compound; case; method; remark; core-level Al 2p3/2 binding-energy shift (relative to Al bonded to H and 2 C in gaseous AlHMe2) [eV]
pristine α-Al₂O₃(0001); "Al atom (in CH3Al; bonded to C, and to 3 O of the surface) of reacted AlHMe2 (split into CH3Al (on O), H (on Al) and CH3 (on Al)), coverage 0.73 per nm²"; HSE06 ΔSCF on r2SCAN+rVV10 geometries; "not checked against measurements; other products may be lower"; -0.95